{"formula": "Tl displaced from its lattice site in GaAs at −2% strain", "xc": "PBEsol with the dimer method", "return barrier Eb [eV]": 0.213}
{"formula": "Zn knocked out of GaN at −1% strain", "xc": "PBEsol with the dimer method", "return barrier Eb [eV]": 0.776}
{"formula": "Al knocked out of GaAs at +2.2% strain", "xc": "PBEsol with the dimer method", "return barrier Eb [eV]": 0.414}
{"formula": "Al displaced from its lattice site in GaSb at +1.3% strain", "xc": "VASP (LDA)", "return barrier Eb [eV]": 0.281, "volume change due to lattice relaxation around the pair [Å³]": -6.42}
{"formula": "Zn knocked out of GaSb at −2.5% strain", "xc": "VASP (LDA)", "return barrier Eb [eV]": 0.0998, "volume change due to lattice relaxation around the pair [Å³]": -14.5}
{"formula": "Mg knocked out of GaSb at +2% strain", "xc": "VASP (LDA)", "return barrier Eb [eV]": 0.262, "volume change due to lattice relaxation around the pair [Å³]": -13.7}
{"formula": "Cd displaced from its lattice site in GaP at +1% strain", "xc": "PBEsol with the dimer method", "return barrier Eb [eV]": 0.208}
{"formula": "Hg knocked out of GaP at −2.5% strain", "xc": "PBEsol with the dimer method", "return barrier Eb [eV]": 0.124}